{"compound": "amorphous SiO2 bearing 4.1 fluorine atoms per square nanometer", "system": "surface Si atom (bonded to 3 O, and to Cl of the adsorbate; 3.4 Å below the adsorbate-free surface's top heavy atom) beside reacted BCl3 (split into BCl2 (on O) and Cl (on Si)), coverage 0.69 per nm²", "method": "PBEsol ΔSCF on r2SCAN+rVV10 geometries", "remark": "its lab check passed, but had no case like this; one small patch, and a learned potential made the glass; the surface is metastable, as it has a lower form; other products may be lower", "core-level Si 2p3/2 binding energy (from the vacuum level of the adsorbate-free surface, calibrated to one measured line) [eV]": 109.14, "core-level Si 2p3/2 binding-energy shift (relative to the substrate's own line) [eV]": -0.11}
{"compound": "the gas-phase dissociative electron attachment e⁻ + TeOF3 → TeOF2 + F⁻", "method": "B2GP-PLYP-D3(BJ)//ωB97X-D3(BJ)", "remark": "not checked against measurements", "thermochemical threshold energy at 0 K [eV]": -1.64}